Calculated properties

Compound & Symmetry & System & Method & Density of states within about 0.4 eV of the Fermi energy [states/eV per atom] \\
\hline
1T-TiSe2 & P-3m1 & Lu substituting for Ti, 25% Lu & rMS-RPBEl & 0.269 \\
ScRu$_2$Ge$_2$ & I4/mmm & - & r2SCAN+SOC & 0.518 \\
RhPdIn$_2$ & P4/mmm & - & GGA-PBEsol & 0.443 \\
Mg5Hf3 & P4/mmm & Pb substituting for Mg (site 3 of 3), 1 in 20 & r²SCAN & 0.625 \\
Ti2MoGe6 & C222 & Hf substituting for Ti, 1 in 8 & GGA-PBEsol & 0.358 \\
Ca$_3$Cu$_2$Ga$_9$ & C2/m & - & HSE & 0.192 \\
Pt3In2 & P63/mmc & Cu substituting for Pt, 1 in 24 & optB88-vdW & 0.231 \\
ZrCoSi & P4/nmm & - & HSE12s & 0.439 \\